Simulation summary

Calculations on a slab model of the monoclinic HfO₂ (1̄11) surface (P21/c, free-standing, 6 cation layers) (Sc-doped in the first subsurface cation layer, 2 Sc on Hf sites and 1 oxygen vacancy per 44 Å², unpassivated) with r²SCAN+rVV10 (remark: not checked against measurements; includes a move of the O vacancy to the surface; the k-mesh can miss a band edge) yield an ionisation energy I for the face near the dopant sites of 6.12 eV, a surface electron affinity on the side of the slab closer to the dopants of 2.04 eV, an electron affinity χ on the far side of the film of 2.76 eV and a theoretical VBM–CBM gap (counting any surface states) of 4.08 eV.
Calculations on the band of the symmetric N-C stretch of CH3 bonded to N (one mode per cell) at the reacting site after the step Ge-H* + SiMe3(NMe2) → Ge-NMe2* + SiHMe3 on H-terminated Ge(100)-(2×1) (one H per dimer atom) (1.3 nm² per periodic cell) with r²SCAN+rVV10 (remark: the product may have lower forms) yield a ν̃_harm of 951 cm⁻¹ and a harmonic frequency ω of the deuterated analog (D for H) of 825 cm⁻¹.
Calculations on InGaZnO₄:Nb (R3m) at a doping concentration of 4.9×10²⁰ cm⁻³ (4% of Ga replaced) (Ga and Zn on separate crystal planes, periodically arranged neutral dopants, cell fixed to the undoped r2SCAN one, site point group m, spin-orbit interaction omitted) with TASK on r²SCAN geometries (remark: not checked against measurements) yield an electron Fermi energy (EF − Ec) with the donors replaced by host atoms and their electrons compensated by jellium of 1.061 eV.
With r²SCAN+rVV10, we obtain for Mg/Ge co-doped zinc-blende AlN (4.17% Mg and 4.17% Ge, as fractions of cation sites) (stress-free, Al₄₄Mg₂Ge₂N₄₈ SQS supercell, one configuration) a volume per cation of 21.01 Å³.